Calculated properties

crystal	method	remark	per-path rate constant for hopping in the lowest-barrier direction at 25 °C [s⁻¹]	per-path rate constant for hopping in the lowest-barrier direction at 100 °C [s⁻¹]	per-path rate constant for hopping in the lowest-barrier direction at 250 °C [s⁻¹]	per-path rate constant for hopping in the lowest-barrier direction at 400 °C [s⁻¹]
isolated Co adatom on Cu(110) under 1.5% biaxial tensile strain	transition-state theory on r²SCAN+rVV10	not checked against measurements; the adatom is metastable, as it's lower once it enters or rearranges the surface	3.7e+06	5.5e+07	1.2e+09	6.6e+09